First-principles data

Within r²SCAN, orthorhombic La$_{2}$Pd$_{4}$Zn$_{5}$ in #69 is found to have a crystallographic density D$_{x}$ of 8.22 g/cm^3, a decomposition energy ΔE$_{d}$ (compound minus competing phases) of 13 meV/atom, a cohesive energy of the solid of 3.53 eV per atom and a D(E$_{F}$) of 0.43 per eV per atom.